Q: What does r2SCAN give for Ga4Al2PSb5 (R3, rhombohedral)?
A: The average volume per atom is 27 Å³ per atom.

Task: estimate the HSE06 result for Pt3PdNi2Si6 (Pmm2).
Answer: average volume per atom 13 Å³ per atom